DFT results

The (110) surface of ScTiIrNi (F-43m) (8.8 Å film) was studied in DFT (r2SCAN), where its ⟨d_NN⟩ equals 2.561 Å, its slab thickness between the outermost nuclei equals 7.121 Å and its shortest interatomic distance equals 2.481 Å.
Within r²SCAN+D3(BJ)+SOC, monoclinic Sc2SbSe (C2/m) is found to have a mean atomic volume of 22 Å3/atom.
Within MACE-MPA-0 (machine-learned potential), orthorhombic GaPdMg (Pnma) (remark: doubtful: it relaxed to a cell whose proportions differ from the given one's by over 8%; without LO-TO splitting) is found to have a top zone-centre optical mode of 231 1/cm.
A 2D form of orthorhombic HgSe (mercury selenide) (Pnma) (number of layers: 2) was studied in HSE06+D3, where its theoretical band gap equals 1.4 eV. When bulk HgSe (F-43m) is measured, the band gap is 0.0 eV (zero-gap material).
Within mTASK, monoclinic GaCdAgTeSe2 (Cc) is found to have a theoretical band gap of 0.7 eV.
Within DFT (r2SCAN), the (110) surface of TiNi2Ga (P4/mmm) (8.5 Å film) is found to have a theoretical band gap of 0.0 eV.
Within GAM, In replacing Ga (site 4 of 4) in monoclinic Al3Ga4N7 (Cm) (1 in every 8 substituted) (remark: doubtful: it includes the strain energy of another functional's geometry) is found to have a ΔE_sub of 1.7 eV.
Ca substituting for Ba (9-fold site) in Ba3SrPt2O9 (P-3m1) (1 in 6) was studied in vdW-DF-cx, where its density of states within about 0.4 eV of the Fermi energy equals 0.658 states/eV per atom.
Within hybrid DFT (HSE06), a neutral vacancy on the Ni sublattice in hexagonal NiY2Ge3 (P6/mmm) (24-atom supercell, elemental reference states) (remark: doubtful: it includes the strain energy of another functional's geometry) is found to have a defect formation energy of 1.1 eV.
Within WC, the (001) face of tetragonal Nb2Ti3 (I4/mmm) (slab thickness = 7.3 Å) is found to have a density of states within about 0.2 eV of the Fermi energy of 2.098 states/eV per atom.
Within hybrid DFT (HSE06), NaCl-type cadmium telluride is found to have a density of states within about 0.4 eV of the Fermi energy of 0.380 states/eV per atom.
Within PET-OMat-S (machine-learned potential), tetragonal Pd3Zr (I4/mmm) is found to have an elastic constant C44 of 86.23 GPa, a Poisson's ratio (Voigt–Reuss–Hill average) of 0.324, a longitudinal wave speed c_L in a polycrystal of 4.895 km s⁻¹, a speed of sound (shear waves, polycrystal) of 2.498 km s⁻¹ and an elastic Debye temperature θ_D of 327.5 K.
Li substituting for Ag in AgCu3 (R-3m) (25% Li) was studied in DFT (PBEsol), where its density of states within about 0.4 eV of the Fermi energy equals 0.296 states/eV per atom.
Within DFT (PBEsol), the (001) face of monoclinic GaZnAg3Mg (P2_1/m) (slab thickness = 8.9 Å) (remark: doubtful) is found to have a work function Φ of 4.2 eV.
Within hybrid DFT (HSE06), a neutral Zr antisite on the Ti site (site 2 of 2) in monoclinic Ti2Zr3Hf3N8 (Cm) (48-atom supercell, elemental reference states) (remark: doubtful: it includes the strain energy of another functional's geometry) is found to have a defect formation energy of -0.3 eV.
tetragonal CuCaBN (P4/nmm) was studied in r²SCAN+SOC, where its density of states within about 0.4 eV of the Fermi energy equals 0.250 states/eV per atom.
Within DFT (PBEsol), trigonal Li2PbF6 (lithium hexafluoroplumbate) (P-31m) is found to have a length of lattice vector a of 5.041 Å, a c lattice constant of 4.675 Å, a density of 5.409 g/cm^3, a ⟨d_NN⟩ of 2.020 Å and a shortest interatomic distance of 2.011 Å. Experiment gives it a = 5.01, c = 4.66 Å (Li2ZrF6 type).
Within PBE0@PBE, tetragonal SnHfSr2O6 (I4/m) is found to have a theoretical band gap of 6.7 eV.
Within DFT (PBEsol), S substituting for Te (next to 4 Cd) in Cd3HgTe4 (Amm2) (1 in 16) is found to have a ΔE_sub of -0.3 eV.
Within PET-OMAD-S (machine-learned potential), orthorhombic Cd2Sc2AlMg3 (Immm) is found to have a mean atomic volume of 20 Å3/atom.
Pd replacing Ir (site 2 of 3) in trigonal NiIr2Sc3 (P-3m1) (1 in every 12 substituted) was studied in DFT (PBEsol), where its ΔE_sub equals 0.1 eV.
Within r²SCAN+D3(BJ)-ATM, the (11-20) face of rhombohedral GaPtBa2 (R3m) (slab thickness = 6.7 Å) is found to have a surface energy per unit area of 0.6 J/m2.
Within mBEEF, Pd replacing Sn in hexagonal SnTi2 (P6_3/mmc) (doped with 8.33% palladium) is found to have a density of states within about 0.4 eV of the Fermi energy of 0.954 states/eV per atom.
A neutral vacancy on the Al sublattice (next to 6 Al, 4 Ni and 4 Pt) in tetragonal Al4Ni2PtRu (P4mm) (supercell of 32 atoms) was studied in optB88-vdW, where its density of states within about 0.4 eV of the Fermi energy equals 0.392 states/eV per atom.